We ran r2SCAN meta-GGA on Hf3Ni2Ru (space group P4/mmm, no. 123) and found that its density of states at the Fermi level is 0.64 per eV per atom.

We ran r2SCAN meta-GGA on CeIrSn (space group P-62m, no. 189) and found that its plasma energy is 1.39 eV, its rms Fermi velocity ⟨v_F²⟩^(1/2) is 1.35 ×10⁵ m/s, its product of electrical resistivity ρ and carrier mean free path λ is 47.4 ×10⁻¹⁶ Ω m², its minimum plasma frequency is 0.99 eV, its maximum plasma frequency is 1.96 eV and its ρλ product along the best axis is 26.4 ×10⁻¹⁶ Ω m².

We ran r2SCAN+U on CrO7P2 (space group P21/c, no. 14) and found that its energy above the convex hull is 30 meV per atom and its density is 3.00 g/cm3.

When FeC4PH12Br4 (space group F-43m) is calculated with r2SCAN+rVV10, the E_f is -0.40 eV per atom.